## TlAsBr3 (No. 12)
r2SCAN+rVV10 results
effective hole mass along a direction 8° from the a axis: 0.75 m₀
hole effective mass along the b axis: 1.0 m₀
m* of holes at 8° from the normal to (001): 3.8 m₀

## Rb3Y2UTe6 (No. 12)
r2SCAN+rVV10 results
hole effective mass along the b axis: 6.2 m₀
a-axis hole mass m_h,a: 6.2 m₀

## K3SnIrCl8 (No. 31)
r2SCAN+rVV10 results
a-axis hole mass m_h,a: 17 m₀

## PbIn2Br2Cl2 (C2/m)
r2SCAN+rVV10 results
hole effective mass at 4° from the a* axis: 0.28 m₀
hole effective mass at 4 degrees from the crystallographic c direction: 3.4 m₀
hole effective mass along the b axis: 3.8 m₀

## defect chalcopyrite HgGa2S4
DFT (r2SCAN) results
basal-plane hole effective mass: 1.4 m₀
m_h* (∥ c): 1.1 m₀

## Cu2SiSe2S (No. 36)
DFT (r2SCAN) results
a-axis hole mass m_h,a: 0.53 m₀
hole effective mass along the b axis: 0.91 m₀
m_h* (∥ c): 1.2 m₀

## Cs2Li2NpTe4 (No. 12)
r2SCAN+rVV10 results
effective hole mass along a direction 9° from the a axis: 1.1 m₀
hole effective mass along the b axis: 2.1 m₀
m* of holes at 9° from the normal to (001): 4.5 m₀

## Cs2CeTb2Se6 (No. 12)
r2SCAN+rVV10 results
a-axis hole mass m_h,a: 0.85 m₀
hole effective mass along the b axis: 1.0 m₀
hole effective mass perpendicular to the ab plane: 27 m₀

## Ca4Bi2O9 (No. 14)
DFT (r2SCAN) results
a-axis hole mass m_h,a: 2.8 m₀
hole effective mass along the b axis: 5.5 m₀

## CH7F5N6O2S (No. 2)
r2SCAN+rVV10 results
effective hole mass along a direction 6° from the a axis: 33 m₀

## CdGaAlSe4 (No. 82)
r2SCAN+rVV10 results
basal-plane hole effective mass: 1.1 m₀
m_h* (∥ c): 0.92 m₀

## Na2MnSiO4 (No. 7)
r2SCAN+U results
hole effective mass at 16° from the a* axis: 14 m₀
hole effective mass along the b axis: 26 m₀
hole effective mass at 16 degrees from the crystallographic c direction: 32 m₀

## VNCl4 (P-1)
r2SCAN+U+rVV10 results
hole effective mass along a direction 18° from [11−1]: 1.7 m₀
hole effective mass along a direction 9° from [011]: 2.2 m₀
hole effective mass along a direction 19° from [101]: 6.0 m₀

## CsNaPdAs2 (Cmcm)
r2SCAN+rVV10 results
m_h* (∥ c): 0.24 m₀
hole effective mass along the b axis: 2.0 m₀
a-axis hole mass m_h,a: 5.6 m₀

## Zn6O(BO3)3(OH) (No. 161)
DFT (r2SCAN) results
basal-plane hole effective mass: 4.2 m₀
m_h* (∥ c): 2.2 m₀

## Li2CoO3 (No. 12)
r2SCAN+U results
effective hole mass along a direction 6° from the a axis: 2.4 m₀
hole effective mass along the b axis: 3.0 m₀
m* of holes at 6° from the normal to (001): 6.8 m₀

## Np(PO4)F (C2/m)
DFT (r2SCAN) results
a-axis hole mass m_h,a: 8.3 m₀
hole effective mass along the b axis: 14 m₀

## Sr2B2O5 (No. 71)
DFT (r2SCAN) results
m_h* (∥ c): 1.1 m₀
hole effective mass along the b axis: 1.6 m₀
a-axis hole mass m_h,a: 8.8 m₀

## Cs3Sm(PO4)2 (P-3m1)
DFT (r2SCAN) results
basal-plane hole effective mass: 9.1 m₀
m_h* (∥ c): 4.9 m₀

## Na3WO3N (No. 31)
DFT (r2SCAN) results
m_h* (∥ c): 5.5 m₀
a-axis hole mass m_h,a: 12 m₀
hole effective mass along the b axis: 23 m₀

## TlAu(IO3)4 (No. 5)
DFT (r2SCAN) results
hole effective mass along a direction 6° from [101]: 1.1 m₀
hole effective mass along a direction 22° from [10−1]: 2.2 m₀
hole effective mass along the b axis: 7.4 m₀

## CdSb2 (P43212)
r2SCAN+rVV10 results
basal-plane hole effective mass: 0.65 m₀
m_h* (∥ c): 0.37 m₀

## Na2SrPuF8 (No. 119)
DFT (r2SCAN) results
m_h* (∥ c): 18 m₀

## Cu2ZrTeSeS (No. 12)
DFT (r2SCAN) results
hole effective mass along the b axis: 0.20 m₀
hole effective mass along a direction 30° from [10−1]: 1.2 m₀
hole effective mass along a direction 22° from [101]: 1.9 m₀